First-principles data

HSE06 gives La on Zr's site next to Sc on Zr's site in monoclinic ZrO2 (P21/c) (charge -1, spin 1/2, about C1 symmetry, nucleus: Zr with 7 O at 2.03 to 2.35 Å, 3.84 Å from the atom with the most spin) (remark: this charge is never the stable one) a CQ(⁹¹Zr) of -24.5 MHz, an EFG asymmetry parameter η of 0.86, a N↑ − N↓ in the atom's Voronoi cell of 0.002 electrons and a p-projected spin magnetization within the atom's PAW sphere of 0.001 electrons.